crystal & space group & system & theory & remark & result \\
\hline
amorphous oxide of In and Zn in the atomic ratio 1:1 & - & Zn atom (bonded to 4 O; 3.49 Å from the defect) at an O vacancy (charge +2; the missing O was bonded to 2 In and 2 Zn; nearest metals Zn at 2.4 Å, In at 2.5 Å, Zn at 2.7 Å, In at 2.8 Å and Zn at 2.9 Å) & LAK on r²SCAN geometries & such values missed their lab check; a learned potential made the glass; the sign means little, as η is near 1 & C_Q (e²qQ/h) of ⁶⁷Zn -15.8 MHz \\
HfSi2 & Cmcm & free-standing 0.55 nm thick (001) film, 3 atomic layers, 300 K, current along [1-10] & PBEsol on rescaled r²SCAN geometries & not checked against measurements & ballistic conductance per unit width at E − E$_{F}$ = -0.2 eV 3.79 G₀/nm; ballistic conductance per unit width at E − E$_{F}$ = -0.1 eV 3.89 G₀/nm; ballistic conductance per unit width at E − E$_{F}$ = +0.1 eV 4.14 G₀/nm; ballistic conductance per unit width at E − E$_{F}$ = +0.2 eV 3.74 G₀/nm \\
MoO2Cl2 adsorbed on bare monoclinic ZrO2(001) & - & coverage 0.93 per nm², reacted: split into MoO2Cl (on O and Zr) and Cl (on Zr), 1 Mo-Cl bond opened & RPBE-D3//r²SCAN+rVV10 & not checked against measurements; the surface is metastable, as it has a lower form; other products may be lower & reactive chemisorption energy, gas-phase reference (negative = exothermic) -2.75 eV \\
reaction Co(Cp)* → Co(cyclo[CCHCHCHCH])* + H* on Co/Si-terminated CoSi2(110) & - & - & optB88-vdW//rev-vdW-DF2 & the same calculation in rev-vdW-DF2 missed its lab check & activation energy (E$_{a}$) relative to the adsorbed reactant state 1.00 eV \\